Computed values

La2Ni2FeRuAl4 (#115) by SevenNet-l3i5 (machine-learned potential) → energy of mixing from LaNiRuAl2 and LaNiFeAl2 in the P4/nmm structure 13.85 meV/atom